Relaxed structures from a DFT study of the gas-phase oxygen transfer RuCl2(CO)2 + N2O → RuOCl2(CO)2 + N2

They can include metastable forms and fragments. Learned potentials proposed many of the starting structures.

A free molecule (2 C, 2 Cl, 3 O and 1 Ru atoms, singlet), relaxed in ωB97X-D3(BJ):
8
pbc="F F F"
Ru 0.004 -0.002 0
C -1.058 -1.633 -0.51
O -1.658 -2.541 -0.794
C 1.062 1.631 0.51
O 1.648 2.548 0.793
Cl -0.307 0.847 -2.076
Cl -1.115 0.11 1.965
O 1.425 -0.96 0.112

A free molecule (2 C, 2 Cl, 3 O and 1 Ru atoms, triplet), relaxed in ωB97X-D3(BJ):
8
pbc="F F F"
Ru -0.035 0.024 -0.001
C -1.161 -1.568 -0.527
O -1.784 -2.456 -0.819
C 1.015 1.668 0.521
O 1.602 2.581 0.812
Cl -0.143 0.798 -2.17
Cl -0.887 -0.095 2.138
O 1.393 -0.951 0.045

The reactants' complex (2 C, 2 Cl, 2 N, 3 O and 1 Ru atoms, singlet), relaxed in ωB97X-D3(BJ):
10
pbc="F F F"
Ru -0.583 -0.159 0.033
C -1.739 -0.978 -1.15
O -2.448 -1.484 -1.879
C 0.728 -1.273 -0.526
O 1.561 -1.974 -0.867
Cl -0.146 1.646 -1.353
Cl -1.335 -1.39 1.826
N 1.932 2.797 1.053
N 1.333 1.896 1.285
O 0.698 0.918 1.579
